Computed values

Ge7Si (Pmm2), -3% biaxial strain in the (100) plane / Tersoff (force field) / lowest optical phonon at the zone centre (negative if imaginary) 107.8 cm⁻¹
Pd1 Ti2 Zn1 (P4/mmm) / PET-OMAD-S (machine-learned potential) (remark: doubtful: it relaxed to a cell whose proportions differ from the given one's by over 8%) / lowest optical phonon at the zone centre (negative if imaginary) 127.9 cm⁻¹